{"compound": "WSe₂", "space_group": "#187", "method": "r2SCAN+rVV10 shifted to the HSE06 gap", "α_direct at λ = 589 nm [per μm]": 10}
{"compound": "C12H4Br4O2", "space_group": "P21/c", "method": "r2SCAN+rVV10 shifted to the HSE06 gap", "α_direct at λ = 589 nm [per μm]": 34}
{"compound": "C₁₀H₄CuN₅O₂", "space_group": "#2", "method": "r2SCAN+rVV10 shifted to the HSE06 gap", "α_direct at λ = 589 nm [per μm]": 5.6}
{"compound": "Na₂Ce₂Cl₇", "space_group": "#44", "method": "r2SCAN+U shifted to the HSE06 gap", "α_direct at λ = 589 nm [per μm]": 2.1, "ideal PCE at 0.5 μm absorber thickness (direct transitions only) [%]": 15.3}
{"compound": "LiVSeS", "space_group": "#186", "method": "r2SCAN shifted to the HSE06 gap", "α_direct at λ = 589 nm [per μm]": 36}
{"compound": "Li₄RhSnO₆", "space_group": "#5", "method": "r2SCAN shifted to the HSE06 gap", "α_direct at λ = 589 nm [per μm]": 23}
{"compound": "NaCuSnS3", "space_group": "P21/m", "method": "r2SCAN shifted to the HSE06 gap", "α_direct at λ = 589 nm [per μm]": 10}
{"compound": "KAg₂PtF₈", "space_group": "#2", "method": "r2SCAN shifted to the HSE06 gap", "α_direct at λ = 589 nm [per μm]": 7.1}
{"compound": "BaB₂Te₂S₆", "space_group": "#2", "method": "r2SCAN+rVV10 shifted to the HSE06 gap", "α_direct at λ = 589 nm [per μm]": 12}
{"compound": "CuS₂Br", "space_group": "#14", "method": "r2SCAN+rVV10 shifted to the HSE06 gap", "α_direct at λ = 589 nm [per μm]": 12}
{"compound": "C₂₀H₁₂N₂O₂", "space_group": "#2", "method": "r2SCAN+rVV10 shifted to the HSE06 gap", "α_direct at λ = 589 nm [per μm]": 4.8}
{"compound": "InTi2Br8", "space_group": "C2/m", "method": "r2SCAN+U+rVV10 shifted to the HSE06 gap", "α_direct at λ = 589 nm [per μm]": 3.3}